| Compound | Symmetry | Case | Method | N(E) within ~0.4 eV of EF [states/eV per atom] |
|---|---|---|---|---|
| SrZnSn2 | P21/m, #11 | substitutional gallium on the zinc site, dopant: Ga, 25% | DFT-LDA | 0.255 |